Relaxed structures from a DFT study of Ru on Ag's site at the 1/2⟨110⟩ edge dislocation in Ag (Fm-3m)

They can include metastable forms and reference structures, such as a clean host or a free molecule. Learned potentials proposed many of the starting structures, and made any amorphous part.

The defect in the dipole's cell (Ag743Ru), relaxed in PBEsol with the first 496 atoms held:
744
Lattice="44.7243 0 0 0.0742 28.0606 2.4825 0 0 9.93" pbc="T T T"
Ag 2.851 1.278 0.74
Ag 17.828 1.309 0.727
Ag 5.831 1.37 0.713
Ag 8.823 1.406 0.7
Ag 11.834 1.407 0.698
Ag 14.84 1.382 0.706
Ag 26.768 0.944 0.816
Ag 29.738 0.881 0.825
Ag 32.713 0.858 0.827
Ag 35.686 0.871 0.828
Ag 38.652 0.923 0.821
Ag 41.619 1.02 0.801
Ag 23.794 1.052 0.793
Ag 44.594 1.149 0.772
Ag 20.813 1.187 0.76
Ag 2.205 8.219 0.763
Ag 18.615 8.267 0.823
Ag 4.942 8.344 0.886
Ag 15.89 8.344 0.969
Ag 7.666 8.354 1.034
Ag 10.408 8.318 1.119
Ag 13.159 8.323 1.093
Ag 7.291 3.689 1.427
Ag 10.323 3.689 1.405
Ag 13.361 3.683 1.412
Ag 16.388 3.652 1.448
Ag 22.384 3.413 1.539
Ag 1.283 3.509 1.516
Ag 19.396 3.549 1.497
Ag 4.277 3.631 1.471
Ag 28.304 3.215 1.581
Ag 31.247 3.175 1.585
Ag 34.188 3.17 1.587
Ag 37.128 3.201 1.586
Ag 25.353 3.294 1.567
Ag 40.073 3.27 1.574
Ag 43.03 3.377 1.551
Ag 42.62 10.367 1.566
Ag 0.684 10.513 1.605
Ag 3.462 10.659 1.667
Ag 6.243 10.733 1.748
Ag 17.342 10.686 1.708
Ag 42.49 17.479 1.653
Ag 0.55 17.631 1.697
Ag 3.353 17.748 1.724
Ag 6.171 17.817 1.743
Ag 14.646 17.824 1.748
Ag 17.464 17.769 1.726
Ag 9.02 10.729 1.817
Ag 11.79 10.718 1.832
Ag 14.562 10.723 1.789
Ag 8.997 17.844 1.758
Ag 11.822 17.844 1.761
Ag 8.808 5.973 2.09
Ag 11.844 5.965 2.076
Ag 14.892 5.957 2.115
Ag 17.975 5.896 2.209
Ag 5.738 5.956 2.161
Ag 41.464 5.625 2.344
Ag 44.409 5.737 2.311
Ag 21.005 5.773 2.288
Ag 2.676 5.865 2.253
Ag 38.542 5.545 2.361
Ag 43.964 12.809 2.443
Ag 7.437 27.154 2.445
Ag 10.408 27.176 2.444
Ag 13.383 27.163 2.445
Ag 2.026 12.96 2.481
Ag 4.818 13.067 2.527
Ag 40.976 19.775 2.482
Ag 40.269 26.726 2.541
Ag 25.29 26.754 2.535
Ag 43.249 26.849 2.509
Ag 22.306 26.885 2.501
Ag 1.503 26.981 2.479
Ag 19.326 27.015 2.471
Ag 4.472 27.089 2.455
Ag 16.354 27.112 2.452
Ag 7.614 13.105 2.576
Ag 10.404 13.104 2.605
Ag 13.193 13.098 2.594
Ag 15.985 13.076 2.55
Ag 43.745 19.926 2.555
Ag 1.839 20.052 2.575
Ag 4.688 20.14 2.578
Ag 18.983 20.08 2.573
Ag 7.549 20.188 2.581
Ag 10.413 20.203 2.584
Ag 13.275 20.193 2.583
Ag 16.134 20.155 2.579
Ag 31.277 26.631 2.572
Ag 34.289 26.625 2.573
Ag 37.287 26.649 2.564
Ag 28.276 26.666 2.561
Ag 1.36 1.215 3.238
Ag 4.34 1.331 3.207
Ag 19.32 1.252 3.226
Ag 7.325 1.394 3.187
Ag 10.328 1.41 3.181
Ag 13.339 1.399 3.183
Ag 16.335 1.353 3.197
Ag 39.893 7.911 3.177
Ag 42.737 8.008 3.181
Ag 0.821 8.142 3.21
Ag 28.253 0.907 3.305
Ag 31.225 0.865 3.309
Ag 34.2 0.86 3.31
Ag 37.169 0.891 3.308
Ag 25.282 0.993 3.289
Ag 40.134 0.966 3.295
Ag 22.304 1.118 3.26
Ag 43.105 1.082 3.269
Ag 19.987 8.192 3.252
Ag 3.578 8.291 3.299
Ag 42.539 15.107 3.282
Ag 0.601 15.26 3.319
Ag 17.251 8.322 3.375
Ag 6.304 8.363 3.445
Ag 3.395 15.386 3.351
Ag 17.415 15.407 3.36
Ag 6.198 15.457 3.383
Ag 9.004 15.478 3.409
Ag 11.808 15.476 3.415
Ag 14.612 15.46 3.395
Ag 0.195 22.325 3.434
Ag 3.134 22.431 3.405
Ag 20.63 22.358 3.43
Ag 6.052 22.502 3.391
Ag 8.961 22.537 3.387
Ag 11.866 22.54 3.388
Ag 14.774 22.515 3.392
Ag 17.692 22.455 3.404
Ag 14.527 8.338 3.522
Ag 41.941 22.197 3.485
Ag 9.034 8.334 3.572
Ag 11.785 8.315 3.603
Ag 5.781 3.67 3.93
Ag 8.806 3.692 3.894
Ag 11.843 3.686 3.887
Ag 14.876 3.675 3.91
Ag 23.871 3.349 4.037
Ag 41.549 3.32 4.047
Ag 44.516 3.442 4.017
Ag 20.892 3.481 4.002
Ag 2.778 3.575 3.977
Ag 17.894 3.609 3.955
Ag 41.218 10.309 4.035
Ag 26.83 3.249 4.058
Ag 29.776 3.19 4.066
Ag 32.718 3.168 4.068
Ag 35.658 3.181 4.069
Ag 38.599 3.23 4.064
Ag 44.016 10.436 4.065
Ag 2.073 10.59 4.115
Ag 18.733 10.634 4.151
Ag 4.852 10.708 4.189
Ag 15.952 10.715 4.233
Ag 43.88 17.557 4.16
Ag 1.949 17.695 4.195
Ag 4.76 17.789 4.216
Ag 7.584 17.835 4.234
Ag 10.41 17.846 4.244
Ag 13.234 17.837 4.239
Ag 16.056 17.802 4.22
Ag 22.225 24.591 4.223
Ag 43.327 24.556 4.23
Ag 1.575 24.684 4.197
Ag 19.252 24.716 4.192
Ag 4.529 24.784 4.176
Ag 7.472 24.844 4.168
Ag 16.298 24.805 4.175
Ag 10.412 24.866 4.168
Ag 13.353 24.854 4.169
Ag 7.633 10.738 4.27
Ag 10.406 10.721 4.314
Ag 13.175 10.72 4.3
Ag 37.328 24.352 4.319
Ag 40.337 24.427 4.273
Ag 16.433 5.937 4.64
Ag 7.278 5.972 4.6
Ag 10.327 5.968 4.559
Ag 13.363 5.963 4.571
Ag 19.499 5.839 4.736
Ag 4.199 5.92 4.693
Ag 37.086 5.52 4.848
Ag 40.001 5.581 4.837
Ag 22.495 5.708 4.795
Ag 42.932 5.678 4.812
Ag 1.173 5.801 4.769
Ag 42.57 12.736 4.909
Ag 0.633 12.886 4.944
Ag 2.988 27.04 4.948
Ag 5.954 27.127 4.931
Ag 14.869 27.143 4.93
Ag 17.839 27.069 4.942
Ag 8.922 27.17 4.926
Ag 11.896 27.174 4.927
Ag 3.421 13.022 4.986
Ag 17.383 13.045 5.007
Ag 6.216 13.094 5.035
Ag 42.354 19.851 5.01
Ag 26.782 26.703 5.033
Ag 38.779 26.68 5.037
Ag 23.798 26.817 5.001
Ag 41.759 26.784 5.008
Ag 44.739 26.916 4.976
Ag 20.815 26.952 4.968
Ag 9.01 13.107 5.078
Ag 11.798 13.101 5.087
Ag 14.588 13.092 5.058
Ag 0.425 19.994 5.052
Ag 3.261 20.101 5.06
Ag 17.561 20.123 5.059
Ag 6.118 20.168 5.062
Ag 8.981 20.199 5.065
Ag 11.844 20.201 5.067
Ag 14.705 20.178 5.064
Ag 29.774 26.643 5.051
Ag 32.783 26.625 5.056
Ag 35.791 26.632 5.053
Ag 44.594 1.149 5.736
Ag 20.813 1.187 5.725
Ag 2.851 1.278 5.705
Ag 17.828 1.309 5.692
Ag 5.831 1.37 5.678
Ag 8.823 1.406 5.665
Ag 11.834 1.407 5.663
Ag 14.84 1.382 5.671
Ag 41.318 7.954 5.66
Ag 44.147 8.07 5.673
Ag 2.206 8.219 5.728
Ag 26.768 0.944 5.781
Ag 29.738 0.881 5.79
Ag 32.713 0.858 5.792
Ag 35.686 0.87 5.793
Ag 38.651 0.923 5.786
Ag 41.619 1.02 5.766
Ag 23.794 1.052 5.758
Ag 18.615 8.267 5.788
Ag 43.932 15.184 5.784
Ag 1.997 15.329 5.818
Ag 4.796 15.429 5.849
Ag 4.942 8.344 5.851
Ag 15.89 8.344 5.934
Ag 16.013 15.44 5.86
Ag 7.601 15.472 5.88
Ag 10.407 15.479 5.898
Ag 13.21 15.471 5.89
Ag 43.437 22.262 5.939
Ag 1.668 22.382 5.9
Ag 19.157 22.411 5.897
Ag 4.594 22.471 5.879
Ag 7.507 22.523 5.871
Ag 10.414 22.542 5.87
Ag 13.32 22.531 5.872
Ag 16.231 22.489 5.879
Ag 7.666 8.354 5.999
Ag 40.428 22.137 6.005
Ag 10.408 8.318 6.084
Ag 13.159 8.323 6.058
Ag 4.277 3.631 6.436
Ag 7.291 3.689 6.392
Ag 10.324 3.689 6.37
Ag 13.361 3.683 6.378
Ag 16.388 3.652 6.413
Ag 28.304 3.215 6.546
Ag 25.353 3.294 6.532
Ag 40.073 3.27 6.54
Ag 22.384 3.413 6.504
Ag 43.03 3.377 6.516
Ag 1.283 3.509 6.481
Ag 19.396 3.549 6.462
Ag 42.62 10.367 6.531
Ag 31.247 3.175 6.55
Ag 34.188 3.17 6.552
Ag 37.128 3.201 6.55
Ag 0.684 10.512 6.57
Ag 3.462 10.659 6.632
Ag 42.49 17.479 6.618
Ag 8.942 24.859 6.65
Ag 6.243 10.733 6.713
Ag 17.343 10.687 6.673
Ag 0.55 17.631 6.662
Ag 3.353 17.748 6.689
Ag 6.171 17.817 6.708
Ag 8.997 17.844 6.723
Ag 11.822 17.844 6.725
Ag 14.646 17.824 6.713
Ag 17.464 17.769 6.691
Ag 41.834 24.489 6.733
Ag 0.092 24.622 6.695
Ag 3.054 24.738 6.667
Ag 20.736 24.657 6.689
Ag 6.001 24.819 6.653
Ag 14.825 24.834 6.654
Ag 17.773 24.765 6.664
Ag 11.883 24.864 6.651
Ag 9.02 10.73 6.781
Ag 11.79 10.718 6.797
Ag 14.563 10.723 6.754
Ag 38.835 24.379 6.779
Ag 11.843 5.965 7.041
Ag 5.738 5.956 7.126
Ag 8.807 5.973 7.055
Ag 14.893 5.957 7.08
Ag 2.676 5.865 7.218
Ag 17.974 5.896 7.174
Ag 38.542 5.546 7.326
Ag 41.464 5.625 7.309
Ag 44.409 5.737 7.276
Ag 21.005 5.773 7.252
Ag 43.964 12.809 7.408
Ag 2.026 12.96 7.446
Ag 40.976 19.775 7.447
Ag 1.503 26.981 7.444
Ag 19.326 27.015 7.436
Ag 4.472 27.089 7.42
Ag 16.354 27.112 7.416
Ag 7.437 27.154 7.41
Ag 10.408 27.176 7.409
Ag 13.383 27.163 7.411
Ag 4.818 13.067 7.492
Ag 7.614 13.105 7.541
Ag 15.985 13.076 7.515
Ag 43.745 19.926 7.52
Ag 1.839 20.052 7.54
Ag 4.688 20.14 7.543
Ag 18.983 20.08 7.538
Ag 7.549 20.188 7.546
Ag 10.413 20.203 7.549
Ag 13.275 20.193 7.548
Ag 16.134 20.155 7.544
Ag 31.277 26.631 7.537
Ag 34.289 26.625 7.538
Ag 37.287 26.649 7.529
Ag 28.276 26.666 7.526
Ag 40.269 26.726 7.506
Ag 25.29 26.754 7.5
Ag 43.249 26.849 7.474
Ag 22.306 26.885 7.466
Ag 10.404 13.104 7.57
Ag 13.192 13.098 7.559
Ag 10.327 1.41 8.146
Ag 13.339 1.398 8.148
Ag 39.893 7.911 8.141
Ag 42.737 8.008 8.146
Ag 22.304 1.118 8.225
Ag 43.105 1.082 8.234
Ag 1.36 1.215 8.203
Ag 4.34 1.331 8.172
Ag 19.32 1.252 8.191
Ag 7.325 1.394 8.152
Ag 16.335 1.353 8.162
Ag 0.821 8.142 8.175
Ag 19.987 8.192 8.217
Ag 42.539 15.107 8.247
Ag 28.253 0.907 8.27
Ag 31.225 0.865 8.274
Ag 34.2 0.86 8.275
Ag 37.169 0.891 8.273
Ag 25.282 0.993 8.254
Ag 40.134 0.966 8.26
Ag 3.578 8.291 8.264
Ag 17.251 8.322 8.34
Ag 0.601 15.26 8.284
Ag 3.395 15.386 8.316
Ag 17.414 15.407 8.325
Ag 6.198 15.457 8.348
Ag 6.304 8.363 8.41
Ag 9.004 15.478 8.374
Ag 11.808 15.476 8.38
Ag 14.612 15.46 8.36
Ag 41.941 22.198 8.45
Ag 0.196 22.325 8.399
Ag 3.134 22.43 8.37
Ag 20.63 22.358 8.395
Ag 6.052 22.502 8.356
Ag 8.961 22.537 8.352
Ag 11.866 22.54 8.353
Ag 14.774 22.515 8.357
Ag 17.692 22.455 8.369
Ag 9.034 8.333 8.537
Ag 14.527 8.338 8.487
Ag 11.785 8.315 8.568
Ag 2.778 3.575 8.942
Ag 17.894 3.609 8.92
Ag 5.782 3.67 8.895
Ag 8.805 3.692 8.86
Ag 11.843 3.686 8.852
Ag 14.877 3.675 8.874
Ag 26.83 3.249 9.023
Ag 29.776 3.19 9.031
Ag 32.718 3.168 9.033
Ag 35.658 3.181 9.034
Ag 38.599 3.23 9.029
Ag 23.871 3.349 9.002
Ag 41.55 3.319 9.012
Ag 44.516 3.442 8.982
Ag 20.893 3.481 8.967
Ag 41.218 10.309 9
Ag 44.016 10.436 9.03
Ag 2.073 10.59 9.08
Ag 18.732 10.634 9.116
Ag 43.88 17.557 9.124
Ag 4.529 24.783 9.141
Ag 7.472 24.844 9.133
Ag 16.298 24.805 9.14
Ag 10.413 24.866 9.133
Ag 13.353 24.854 9.134
Ag 4.852 10.708 9.154
Ag 7.633 10.737 9.235
Ag 15.952 10.715 9.198
Ag 1.949 17.695 9.159
Ag 4.761 17.789 9.18
Ag 7.584 17.835 9.198
Ag 10.41 17.847 9.208
Ag 13.234 17.837 9.203
Ag 16.056 17.802 9.184
Ag 40.337 24.427 9.238
Ag 22.225 24.591 9.188
Ag 43.327 24.556 9.195
Ag 1.575 24.684 9.162
Ag 19.252 24.716 9.157
Ag 10.405 10.721 9.279
Ag 13.175 10.721 9.265
Ag 37.328 24.352 9.284
Ag 10.328 5.968 9.524
Ag 13.363 5.963 9.535
Ag 16.434 5.937 9.606
Ag 7.278 5.973 9.566
Ag 1.173 5.801 9.734
Ag 19.5 5.839 9.701
Ag 4.199 5.92 9.658
Ag 37.086 5.52 9.813
Ag 40.001 5.581 9.802
Ag 22.495 5.708 9.76
Ag 42.932 5.678 9.777
Ag 42.57 12.736 9.874
Ag 0.633 12.886 9.909
Ag 44.739 26.916 9.94
Ag 2.988 27.04 9.912
Ag 20.815 26.952 9.932
Ag 5.954 27.127 9.895
Ag 14.869 27.143 9.894
Ag 17.839 27.069 9.906
Ag 8.921 27.17 9.89
Ag 11.896 27.174 9.892
Ag 3.421 13.022 9.951
Ag 17.383 13.045 9.972
Ag 6.216 13.094 10
Ag 9.01 13.106 10.043
Ag 14.588 13.092 10.023
Ag 42.354 19.851 9.974
Ag 0.425 19.994 10.016
Ag 3.261 20.101 10.024
Ag 17.561 20.123 10.023
Ag 6.118 20.168 10.026
Ag 8.981 20.199 10.029
Ag 11.844 20.201 10.031
Ag 14.705 20.178 10.028
Ag 29.774 26.643 10.015
Ag 32.783 26.625 10.02
Ag 35.791 26.632 10.017
Ag 26.782 26.703 9.997
Ag 38.779 26.68 10.001
Ag 23.798 26.817 9.965
Ag 41.759 26.784 9.972
Ag 11.798 13.101 10.052
Ag 41.318 7.954 10.625
Ag 44.147 8.07 10.638
Ag 43.932 15.184 10.748
Ag 1.997 15.329 10.782
Ag 4.796 15.429 10.813
Ag 16.014 15.439 10.824
Ag 7.601 15.472 10.844
Ag 4.595 22.471 10.843
Ag 7.507 22.523 10.835
Ag 10.414 22.542 10.834
Ag 13.32 22.531 10.836
Ag 16.231 22.489 10.843
Ag 10.406 15.479 10.862
Ag 13.21 15.471 10.854
Ag 43.437 22.262 10.903
Ag 1.668 22.382 10.864
Ag 19.158 22.411 10.861
Ag 40.428 22.137 10.969
Ag 3.054 24.739 11.631
Ag 6.002 24.819 11.617
Ag 14.825 24.834 11.618
Ag 17.773 24.765 11.628
Ag 8.943 24.859 11.614
Ag 11.883 24.864 11.615
Ag 38.835 24.379 11.743
Ag 41.834 24.489 11.697
Ag 0.092 24.622 11.659
Ag 20.736 24.657 11.653
Ag 21.371 8.113 0.733
Ag 28.519 10.235 1.525
Ag 31.338 10.206 1.509
Ag 34.165 10.189 1.509
Ag 36.991 10.206 1.525
Ag 39.813 10.262 1.542
Ag 25.702 10.29 1.552
Ag 22.903 10.407 1.587
Ag 20.121 10.562 1.635
Ag 39.71 17.344 1.583
Ag 25.842 17.368 1.588
Ag 23.06 17.515 1.654
Ag 20.272 17.664 1.696
Ag 30.031 19.682 2.216
Ag 32.771 19.704 2.154
Ag 35.519 19.69 2.206
Ag 23.972 5.65 2.331
Ag 29.96 12.603 2.331
Ag 32.765 12.554 2.34
Ag 35.565 12.559 2.349
Ag 38.246 19.673 2.344
Ag 29.819 5.515 2.361
Ag 32.725 5.495 2.364
Ag 35.632 5.502 2.367
Ag 26.906 5.565 2.352
Ag 27.153 12.609 2.388
Ag 38.37 12.589 2.379
Ag 24.358 12.707 2.423
Ag 41.173 12.672 2.411
Ag 27.31 19.681 2.354
Ag 21.569 12.854 2.458
Ag 18.78 12.996 2.5
Ag 24.578 19.806 2.484
Ag 21.805 19.959 2.552
Ag 31.364 14.938 3.13
Ag 31.307 7.843 3.167
Ag 34.171 7.832 3.169
Ag 25.595 7.933 3.178
Ag 28.448 7.873 3.17
Ag 37.033 7.855 3.175
Ag 22.768 8.043 3.196
Ag 34.154 14.927 3.151
Ag 36.948 14.932 3.189
Ag 25.798 15.011 3.241
Ag 28.598 14.951 3.167
Ag 39.747 14.985 3.238
Ag 23.006 15.145 3.288
Ag 20.215 15.297 3.325
Ag 23.608 22.229 3.48
Ag 26.652 22.112 3.562
Ag 38.894 22.091 3.57
Ag 29.734 22.064 3.654
Ag 32.777 22.065 3.679
Ag 35.817 22.059 3.655
Ag 32.769 17.312 3.927
Ag 29.928 10.217 3.992
Ag 32.752 10.19 3.989
Ag 35.577 10.194 3.999
Ag 38.403 10.229 4.015
Ag 27.109 10.251 4.02
Ag 27.229 17.325 4.036
Ag 30.002 17.31 3.969
Ag 35.54 17.298 3.951
Ag 38.32 17.308 4.024
Ag 24.301 10.342 4.051
Ag 21.511 10.483 4.09
Ag 24.448 17.436 4.106
Ag 41.101 17.404 4.103
Ag 21.666 17.593 4.16
Ag 18.87 17.722 4.194
Ag 31.259 24.346 4.346
Ag 34.298 24.342 4.348
Ag 28.23 24.366 4.315
Ag 25.219 24.455 4.268
Ag 34.15 19.709 4.648
Ag 31.4 19.712 4.656
Ag 28.364 5.533 4.84
Ag 31.273 5.499 4.845
Ag 34.178 5.494 4.849
Ag 25.442 5.602 4.827
Ag 28.557 12.59 4.842
Ag 31.359 12.566 4.815
Ag 34.161 12.556 4.824
Ag 36.968 12.568 4.847
Ag 28.666 19.684 4.766
Ag 36.886 19.672 4.753
Ag 39.773 12.623 4.878
Ag 25.757 12.652 4.888
Ag 22.962 12.776 4.924
Ag 25.943 19.737 4.907
Ag 39.609 19.71 4.901
Ag 20.175 12.93 4.961
Ag 23.197 19.885 5.009
Ag 20.399 20.025 5.048
Ag 32.738 7.835 5.65
Ag 29.877 7.852 5.649
Ag 32.759 14.931 5.633
Ag 35.55 14.927 5.65
Ag 35.601 7.841 5.655
Ag 27.021 7.899 5.656
Ag 38.464 7.878 5.658
Ag 24.178 7.983 5.667
Ag 21.371 8.113 5.699
Ag 29.979 14.937 5.653
Ag 27.195 14.971 5.702
Ag 38.348 14.95 5.695
Ag 41.144 15.039 5.744
Ag 24.399 15.072 5.75
Ag 21.61 15.223 5.789
Ag 18.816 15.359 5.825
Ag 22.112 22.296 5.933
Ag 25.123 22.166 6.001
Ag 28.196 22.084 6.097
Ag 37.352 22.067 6.102
Ag 31.254 22.065 6.157
Ag 34.289 22.061 6.158
Ag 31.387 17.306 6.427
Ag 34.155 17.307 6.413
Ag 28.518 10.225 6.489
Ag 31.339 10.197 6.473
Ag 34.163 10.19 6.477
Ag 36.989 10.207 6.489
Ag 25.704 10.29 6.519
Ag 39.812 10.263 6.508
Ag 28.615 17.305 6.487
Ag 36.93 17.296 6.465
Ag 39.712 17.345 6.549
Ag 22.904 10.408 6.551
Ag 20.122 10.562 6.601
Ag 25.835 17.373 6.554
Ag 23.057 17.515 6.618
Ag 20.269 17.664 6.662
Ag 23.72 24.521 6.726
Ag 32.777 24.345 6.833
Ag 35.814 24.34 6.819
Ag 26.722 24.403 6.774
Ag 29.743 24.351 6.818
Ag 32.775 19.716 7.121
Ag 30.031 19.684 7.187
Ag 35.521 19.69 7.172
Ag 29.819 5.514 7.327
Ag 32.725 5.495 7.33
Ag 35.632 5.504 7.332
Ag 26.906 5.565 7.317
Ag 23.973 5.651 7.296
Ag 29.958 12.568 7.308
Ag 32.756 12.56 7.302
Ag 35.562 12.559 7.316
Ag 38.37 12.589 7.345
Ag 27.305 19.697 7.321
Ag 38.248 19.675 7.31
Ag 27.16 12.614 7.351
Ag 24.36 12.708 7.388
Ag 41.172 12.673 7.376
Ag 21.569 12.854 7.425
Ag 18.78 12.996 7.465
Ag 24.575 19.806 7.451
Ag 21.803 19.96 7.517
Ag 31.307 7.843 8.133
Ag 34.169 7.834 8.136
Ag 25.597 7.935 8.145
Ag 28.448 7.873 8.136
Ag 37.033 7.856 8.139
Ag 31.36 14.929 8.147
Ag 34.153 14.93 8.121
Ag 22.769 8.044 8.16
Ag 28.593 14.944 8.183
Ag 36.948 14.933 8.153
Ag 25.796 15.014 8.211
Ag 39.746 14.985 8.203
Ag 23.004 15.146 8.253
Ag 20.214 15.297 8.29
Ag 23.608 22.23 8.444
Ag 26.65 22.119 8.532
Ag 38.895 22.092 8.536
Ag 29.731 22.062 8.619
Ag 32.774 22.066 8.647
Ag 35.815 22.059 8.621
Ag 30.001 17.274 8.949
Ag 32.774 17.316 8.889
Ag 35.541 17.299 8.916
Ag 29.928 10.217 8.964
Ag 32.746 10.2 8.958
Ag 35.575 10.195 8.964
Ag 38.401 10.23 8.981
Ag 24.303 10.343 9.016
Ag 27.114 10.261 8.988
Ag 27.22 17.332 8.996
Ag 38.32 17.308 8.99
Ag 21.512 10.484 9.056
Ag 24.445 17.438 9.074
Ag 41.102 17.404 9.068
Ag 21.666 17.594 9.125
Ag 18.869 17.723 9.16
Ag 25.217 24.458 9.233
Ag 31.257 24.345 9.312
Ag 34.298 24.342 9.314
Ag 28.231 24.365 9.282
Ag 31.4 19.701 9.62
Ag 34.151 19.709 9.615
Ag 28.668 19.672 9.728
Ag 36.887 19.673 9.716
Ag 28.364 5.535 9.806
Ag 31.272 5.501 9.811
Ag 34.178 5.495 9.815
Ag 25.442 5.602 9.792
Ag 28.57 12.615 9.819
Ag 31.348 12.592 9.794
Ag 34.155 12.558 9.789
Ag 36.964 12.569 9.81
Ag 39.772 12.623 9.844
Ag 25.762 12.654 9.853
Ag 22.966 12.777 9.888
Ag 20.176 12.93 9.927
Ag 25.944 19.74 9.875
Ag 39.61 19.71 9.867
Ag 23.195 19.887 9.974
Ag 20.398 20.025 10.014
Ag 32.737 7.838 10.615
Ag 35.602 7.84 10.619
Ag 27.021 7.901 10.621
Ag 29.877 7.857 10.616
Ag 38.465 7.877 10.623
Ag 24.178 7.983 10.632
Ru 29.979 14.937 10.62
Ag 32.745 14.93 10.597
Ag 35.549 14.926 10.614
Ag 38.349 14.95 10.661
Ag 27.21 14.97 10.664
Ag 41.146 15.039 10.708
Ag 24.402 15.072 10.714
Ag 21.609 15.224 10.755
Ag 18.815 15.36 10.789
Ag 22.111 22.297 10.898
Ag 25.117 22.169 10.965
Ag 28.197 22.074 11.063
Ag 31.254 22.058 11.122
Ag 34.292 22.063 11.124
Ag 37.353 22.066 11.065
Ag 28.625 17.279 11.436
Ag 31.376 17.279 11.382
Ag 34.15 17.304 11.377
Ag 36.926 17.294 11.431
Ag 26.724 24.399 11.738
Ag 23.718 24.522 11.692
Ag 29.742 24.348 11.783
Ag 32.775 24.342 11.797
Ag 35.816 24.342 11.784
